Simulation summary

r²SCAN gives PtPdMn in No. 62 a largest atomic moment of 4.09 μB, a magnetisation of 0.00 T, a size of the spin polarisation at Fermi level of 0.00 % and a lead of parallel spins over the best other order of -140 meV per magnetic atom.
r²SCAN predicts that Mn8Si in P21/m has a largest atomic moment of 3.76 μB and a size of the spin polarisation at Fermi level of 28 %.
r2SCAN+U+rVV10 gives ZrFeF7 in No. 36 a largest atomic moment of 4.09 μB, a magnetisation of 0.00 T and a lead of parallel spins over the best other order of -51 meV per magnetic atom.
r²SCAN gives Ni9N in P321 (remark: the magnetic order is undecided) a largest atomic moment of 0.85 μB, a magnetisation of 0.49 T, a size of the spin polarisation at Fermi level of 56 % and a lead of parallel spins over the best other order of 0.0 meV per magnetic atom.